First-principles data

a free-standing (111)-cut slab of CaF₂-type CeO₂ (Fm-3m) containing 5 cation planes (NH groups replacing surface oxygen one for one, 3 per 51 Å² on each face) was studied in r²SCAN+rVV10 (remark: not checked against measurements), where its diagonal component of the surface stress tensor along the 7.67 Å cell edge (tension positive) equals 2.45 N/m, its surface stress σ_s perpendicular to the 7.67 Å cell vector (negative if compressive) equals 2.44 N/m and its shear surface stress along the 7.67 Å cell edge (absolute value) equals 0.01 N/m.